{"formula": "orthorhombic germania (GeO2)", "sg": "C2221", "xc": "r²SCAN", "mh* along c [m0]": 1.8, "hole effective mass along [100] [m0]": 14}
{"formula": "monoclinic CsKSiSe2S", "sg": "C2/m", "xc": "r2SCAN+rVV10", "calculated VBM–CBM gap [eV]": 2.8}
{"formula": "triclinic C20H18", "sg": "P-1", "xc": "r2SCAN+rVV10", "average net Bader charge per C atom [e]": -0.03, "average net Bader charge per H atom [e]": 0.04}
{"formula": "orthorhombic Sr3Ge4", "sg": "Immm", "xc": "r²SCAN", "volume [Å³/atom]": 27}
{"formula": "monoclinic MnHfO4", "sg": "P2/c", "xc": "r2SCAN+U", "Néel temperature TN [K]": 61, "mean-field critical temperature [K]": 97, "θCW [K]": -82, "spin-wave bandwidth [meV]": 18, "speed of the fastest magnons [km/s]": 6.2, "minimum spin-wave velocity [km/s]": 4.1}
{"formula": "monoclinic SnSi2Te6", "sg": "C2/c", "xc": "r2SCAN+rVV10 shifted to the HSE06 gap", "refractive index in the long-wavelength limit": 3.92, "ε_inf": 15.4, "RI at 589 nm": 4.02, "long-wavelength Δn": 0.745, "optical birefringence at 589 nm": 0.690, "photon energy hν at the 1 per micron onset of direct absorption [eV]": 0.89}
{"formula": "rhombohedral Hf4N3", "sg": "R3m", "xc": "r²SCAN", "average QTAIM atomic volume of Hf [Å3]": 14.1, "average QTAIM atomic volume of N [Å3]": 11.8}
{"formula": "K2LaUTe4", "sg": "P2/m", "xc": "HSE06", "calculated direct band gap [eV]": 1.22}
{"formula": "orthorhombic ScAu2Sn", "sg": "Cmcm", "xc": "r²SCAN", "volume [Å³/atom]": 20}
{"formula": "cubic KTl2AlF6", "sg": "Fm-3m", "xc": "HSE06", "calculated direct band gap [eV]": 5.86, "calculated E_gap with SO coupling [eV]": 5.62, "calculated Eg^dir (with SOC) [eV]": 5.62}
{"formula": "α-Al2S3", "sg": "P61", "xc": "r²SCAN", "electron effective mass m* [m0]": 0.64}
{"formula": "cubic La4Rh7P6", "sg": "Im-3m", "xc": "r²SCAN", "bulk elastic modulus [GPa]": 128}
{"formula": "SrZr(PO4)2", "sg": "C2/m", "xc": "r2SCAN + spin-orbit coupling", "valence-band spin splitting [meV]": 0.00, "valence-band spin-splitting constant [eV Å]": 0.00, "spin-splitting energy ΔE (CB) [meV]": 0.00, "k-linear conduction-band spin-splitting coefficient [eV Å]": 0.00}
{"formula": "hexagonal Hf4AuAlC2", "sg": "P-6m2", "xc": "r²SCAN", "2p-projected electron count per C site in the occupied bands": 3.3, "centre of gravity of the occupied C 2p states with respect to the Fermi energy [eV]": -3.47}
{"formula": "rhombohedral Rh2CuSn4", "sg": "R-3m", "xc": "r²SCAN", "unscreened Drude plasma energy [eV]": 5.99, "lowest unscreened intraband plasma energy over electric-field directions [eV]": 4.52, "lowest bulk plasmon energy [eV]": 14.78, "localised surface plasmon Q factor (−ε1/ε2) for 633 nm light": 0.17, "solar absorptivity of the opaque material [%]": 38, "visible light transmission (VLT) through a 10 nm film [%]": 27}
{"formula": "La2IrSn", "sg": "Cmcm", "xc": "r²SCAN", "optical absorption per unit volume of a small spherical particle in water between 400 and 700 nm [μm²/μm³]": 15, "optical absorption per unit volume of a small spherical particle in water between 700 and 1350 nm [μm²/μm³]": 7.0}